DFT results

compound  symmetry  case  functional  remark  surface energy per unit area [J/m²]  experiment
AlB2-type HfB2  P6/mmm  (11-20) surface, 6.3 Å film  PBEsol  -  3.95  -
Li2HCl  R-3m  (11-20) surface, 11.6 Å film  r2SCAN  -  0.30  -
Heusler SnAg2Li (110) surface  -  6.9 Å thick film  PET-OMAD-S (machine-learned potential)  -  0.72  -
AlN (10-10) surface  -  10.8 Å thick film  PBEsol  doubtful: it includes the strain energy of another functional's geometry  2.30  -
ordered GaP0.5As0.5 (11-20) surface  P3m1  5.9 Å thick film  revPBE  -  0.50  -
Zr2HfN3 (001) surface  Immm  9.6 Å thick film  PBEsol  -  2.77  -
Ni4Co (001) surface  C2/m  5.2 Å thick film  EAM (force field)  -  2.08  -
ordered InP0.5As0.5 (110) surface  I-42d  8.6 Å thick film  r2SCAN  -  0.63  -
rutile TiO2 (001) surface  P42/mnm  4.5 Å thick film  vdW-DF  doubtful: it includes the strain energy of another functional's geometry  2.04  TiO2 (rutile, P42/mnm): mean surface energy = 2.2 J/m² (surface enthalpy)
Cd2PCl (11-20) surface  P3m1  4.3 Å thick film  r2SCAN  -  0.21  -
L12 Ir3Zr (111) surface  -  11.5 Å thick film  PBE  -  2.38  -
SnGe4Te5  Cm  (010) surface, 6.3 Å film  PBE  doubtful: it includes the strain energy of another functional's geometry  0.32  -